{"formula": "[Cr(NH₃)₅(H₂O)]³⁺(aq)", "case": "octahedral, quartet", "xc": "B3LYP-D4/C-PCM with no outer waters", "shortest bond length from Cr to ammonia [Å]": 2.062, "longest bond length from Cr to ammonia [Å]": 2.087, "Cr–O distance to the aqua ligand [Å]": 2.053}